Computed values

monoclinic Ga$_{2}$O$_{3}$, pair made of a Ga interstitial and a C-for-O substitution, charge +3, at a 3-fold site of O, C1 symmetry by r2SCAN → bond length C-O (at the defect) 1.553 Å, net spin moment 0 μB
hydroxylated m-HfO$_{2}$(001) slab with 7.6 bridge-bonded OH per nm² of surface, C atom (bonded to O, and to Hf of the surface) of intact adsorbed CO, coverage 0.95 per nm² by r²SCAN+rVV10 → bond length C-O 1.12 Å, bond length C-Hf (to the surface) 2.52 Å, height above the adsorbate-free surface's top heavy atom 1.1 Å